{"formula": "hydroxylated (101) face of α-cristobalite SiO2 with 4.9 OH nm⁻² present as single silanols", "case": "band of the Si-O stretch of OH bonded to Si (mixed with the bend of OH bonded to Si; motion of the slab's own bonds; 5 modes per cell) at the reacting site before the step O-H* + RuCp2 → O-Ru(C5H5)* + CpH, in-plane cell area of 1.6 nm²", "xc": "rev-vdW-DF2", "remark": "such values missed their lab check in r2SCAN+rVV10", "harmonic freq. (intensity-weighted avg.) [cm-1]": 894}
{"formula": "HfO2", "sg": "Pca21", "case": "Y on Hf's site next to interstitial H, charge 0, C1 symmetry, local vibrational mode: the 2nd highest of 2, a bend or wag of H across its bond to O", "xc": "RPBE at r2SCAN's lattice", "harmonic wavenumber [cm-1]": 934}
{"formula": "otherwise unpassivated Si(001)-2×1 surface", "case": "band of the bend of CH bonded to three Si (2 modes per cell) at the reacting site before the step Cl* + H* → HCl(g) (at neighbouring atoms of two dimers in one row (Si-Cl and C-H)), in-plane cell area of 2.4 nm²", "xc": "rev-vdW-DF2", "harmonic freq. (intensity-weighted avg.) [cm-1]": 902}
{"formula": "bare (0001)-oriented Ru", "case": "band of the C-C stretch of CH3 bonded to C (2 modes per cell) at the reacting site after the step ZnEt* → Zn* + Et* (earlier: ZnEt2 dissociates at its bond to Et), in-plane cell area of 1.0 nm²", "xc": "r2SCAN+rVV10", "remark": "such values missed their lab check in r2SCAN+rVV10; the product may have lower forms", "harmonic freq. (intensity-weighted avg.) [cm-1]": 973}